At the rev-vdW-DF2 level, solid Fe(C5H3BrI)(C5H5) (C5H3BrI has SMILES Brc1c[cH-]cc1I) (molecular lattice, space group P212121, primitive-cell Z = 4) shows an average length of the Fe–C bonds of 2.031 angstrom, a shortest intermolecular I···Br distance of 3.52 angstrom, a shortest intermolecular C···H distance of 2.72 angstrom and a shortest intermolecular Br···C distance of 3.42 angstrom.